DFT results

Q: What does HSE06 ΔSCF on r2SCAN+rVV10 geometries give for an N atom (in C7H13N2Zr; bonded to 2 H and Zr; donating an H bond to N) of the adsorbed product of the step N-Zr(C5H5)(NMe2)2* + NH3 → N-Zr(C5H5)(NH2)(NMe2)* + HNMe2 (earlier: ZrCp(NMe2)3 binds at N-H and loses NMe2 as HNMe2) on NH2/NH-terminated β-Si3N4(0001) with 6.0 NH2 nm⁻² and 6.0 NH nm⁻² (surface coverage 0.67 nm⁻²) (remark: not checked against measurements; the product may have lower forms)?
A: The N 1s core-level shift with respect to N bound to 3 H atoms in gaseous NH3 is -4.22 eV.